Calculated properties

Q: What does r2SCAN meta-GGA give for Sc3Co2Ge7 (Cmmm)?
A: The average interband contribution to Im(ε) in the 800–2500 nm range is 31.

Task: estimate the r2SCAN+rVV10 result for Sn2Ba2As2P (C2/m, #12).
Answer: average interband contribution to Im(ε) in the 800–2500 nm range 7.2

Q: What does r2SCAN meta-GGA give for W2V2TaSi10 (I4/mmm, #139)?
A: The average interband contribution to Im(ε) in the 800–2500 nm range is 23.

Q: What does r2SCAN meta-GGA give for In3MgSr (I-4m2, #119)?
A: The average interband contribution to Im(ε) in the 800–2500 nm range is 22.

Q: What does r2SCAN meta-GGA give for PtIrCo2 (R-3m, #166)?
A: The average interband contribution to Im(ε) in the 800–2500 nm range is 56.

Task: estimate the r2SCAN meta-GGA result for In2Sr3Si4 (C2/m, #12).
Answer: average interband contribution to Im(ε) in the 800–2500 nm range 12

Q: What does r2SCAN meta-GGA give for PdCa3Ge3 (Cmcm, #63)?
A: The average interband contribution to Im(ε) in the 800–2500 nm range is 21.

Task: estimate the r2SCAN meta-GGA result for Zr4As3P (R-3m, #166).
Answer: average interband contribution to Im(ε) in the 800–2500 nm range 28

Q: What does r2SCAN meta-GGA give for Rh3Sc2Si5 (C2/c, #15)?
A: The average interband contribution to Im(ε) in the 800–2500 nm range is 30.

Q: What does r2SCAN meta-GGA give for Ta5Ga2Sb (Fmmm)?
A: The average interband contribution to Im(ε) in the 800–2500 nm range is 35.

Task: estimate the r2SCAN meta-GGA result for Ti3N (R-3c, #167).
Answer: average interband contribution to Im(ε) in the 800–2500 nm range 31

Task: estimate the r2SCAN meta-GGA result for In3IrLa3Ge2 (P-62m, #189).
Answer: average interband contribution to Im(ε) in the 800–2500 nm range 17

Task: estimate the r2SCAN meta-GGA result for ScY3CSb2 (Immm, #71).
Answer: average interband contribution to Im(ε) in the 800–2500 nm range 16

Q: What does r2SCAN meta-GGA give for Ni2FeScC (P4/mmm, #123)?
A: The average interband contribution to Im(ε) in the 800–2500 nm range is 25.

Q: What does r2SCAN meta-GGA give for Zn2Rh4FeHf (P4/mmm, #123)?
A: The average interband contribution to Im(ε) in the 800–2500 nm range is 32.

Task: estimate the r2SCAN meta-GGA result for Rh2Zr2Y (I4/mmm, #139).
Answer: average interband contribution to Im(ε) in the 800–2500 nm range 27